According to transition-state theory on HSE06-D3(BJ)//r²SCAN+rVV10, bis(tert-butylimido)bis(dimethylamido)molybdenum adsorbed on a full inhibitor layer of (dimethylamino)trimethylsilane (bound by SiMe3(NMe2) + H* → SiC3H9* + C2H7N; 2.8 per nm²) on amorphous SiO2 with 4.1 OH/nm² (1.45 nm² cell, gas at 10 Pa) (remark: not checked against measurements; one patch of a glass that a learned potential made; the slab has a lower form; with estimated vibrations) has a log10 of the equilibrium fractional coverage by the intact molecule, ignoring reactions (250 °C) of -9.7. According to transition-state theory on ωB97M-V//r²SCAN+rVV10, tetrakis(dimethylamido)hafnium adsorbed on a full inhibitor layer of 2,2,6,6-tetramethyl-3,5-heptanedione (enol) (bound by Hthd + NH2* → C11H19O2* + NH3; 1.7 per nm²), less one molecule per cell, on amorphous Si3N4 with surface densities of 4.3 NH2 and 4.3 NH per nm² (1.16 nm² cell, gas at 10 Pa) (remark: not checked against measurements; one patch of a glass that a learned potential made; the reference layer relaxed to a lower form; the slab has a lower form; with estimated vibrations) has a log10 of the equilibrium fractional coverage by the intact molecule, ignoring reactions (250 °C) of -4.8. At the transition-state theory on optB88-vdW//r²SCAN+rVV10 level, HfCl4 adsorbed on a full inhibitor layer of trichloro(propyl)silane (bound by Si(nPr)Cl3 → SiC3H7Cl* + 2 Cl*; 1.3 per nm²) on bare Ru(0001) (1.57 nm² cell, gas at 10 Pa) (remark: not checked against measurements; the inhibitors move aside, over an unknown barrier; with estimated vibrations) shows a log10 of the equilibrium fractional coverage by the intact molecule, ignoring reactions (250 °C) of 0.0.